DFT results

We ran HSE06 on r²SCAN geometries on an O atom (bonded to 1 In and 2 Ga; 3.31 Å from the defect) at an O vacancy (charge 0; the missing O was bonded to 2 Ga and 1 Zn; nearest metals Ga at 2.3 Å, Zn at 2.7 Å, Ga at 3.1 Å, Ga at 3.2 Å and Zn at 3.5 Å) in InGaZnO₄ in the amorphous state (remark: such values missed their lab check; a learned potential made the glass; includes a lasting rearrangement of the glass) and found that its ¹⁷O QCC (C_Q) is 5.33 MHz. When an O atom (bonded to 2 In and 2 Zn; 2.94 Å from the defect) at interstitial H (charge -1; as a hydroxyl; nearest metals Zn at 2.3 Å, Zn at 2.5 Å, Zn at 2.6 Å, In at 2.9 Å and Zn at 2.9 Å) in In-Ga-Zn oxide (amorphous, 1:1:2 metal atomic ratio) is calculated with HSE06 on r²SCAN geometries (remark: such values missed their lab check; a learned potential made the glass; it may ionize in a larger cell; metals trap two of the electrons, and in HSE06 such forms are almost never as stable as charge +1; includes a lasting rearrangement of the glass), the ¹⁷O QCC (C_Q) is -2.57 MHz.